Simulation summary

At the HSE06 level, Ru3PtAl4 (R-3m) shows a theoretical band gap of 0.00 eV.
At the OFR2 level, a Zn dopant on an Al site (Zn_Al) (site 2 of 2) in Al₂CuAg₃ (No. 156) (1/8 substitution) (remark: doubtful: it includes the strain energy of another functional's geometry) shows a substitution energy of -0.05 eV.
At the r2SCAN+D3(BJ)-ATM level, AgY₅Mg₄ (No. 123) shows a density of states within about 0.4 eV of the Fermi level of 0.922 states/eV per atom.
At the r2SCAN+D3(BJ) level, the (0 0 1) facet of indium tantalate (InTaO₄) (No. 12) (6.6 Å thick film) shows an electron affinity of 5.71 eV.
At the WC level, GaNi₆Ta (No. 123) shows a theoretical band gap of 0.00 eV.
According to GGA-PBEsol, Sn₅In₇ (No. 25) (remark: doubtful: the k-mesh, or the interpolation on it, may be too coarse) has a lattice constant a of 3.342 Å, a lattice constant b of 10.19 Å and a lattice constant c of 9.163 Å.
According to PET-MAD-S 1.6 (machine-learned potential), TaRb₂Cl₆(1 1 1) (No. 225) (11.5 Å thick film) has a surface energy of 0.09 J/m2.
According to SevenNet-l3i5 (machine-learned potential), neutral Ge on the Ca site (Ge_Ca) in Ca₄GeSe₅ (No. 79) (pure-element reservoirs, 30-atom supercell) has a formation energy of 3.90 eV.
At the HSE06 level, NaBa2O6At (Fm-3m) shows a mean electron effective mass of 0.47 m_e.
At the DD-r2SCANH level, a neutral S vacancy (V_S) (next to 2 Pb, 3 Rb and 1 Th) in PbThRb₂S₄ (No. 10) (32 atoms/cell) shows a theoretical gap between filled and empty levels of 1.582 eV.
According to r²SCAN, NaKTeBr₆(11-20) (No. 149) (3.7 Å thick film) has a work function of 6.40 eV.
At the LDA level, a neutral Mo vacancy (site 4 of 4) in Mo4S7Te (P3m1) (36-atom cell) shows a largest spin moment on one atom of 0.000 μB.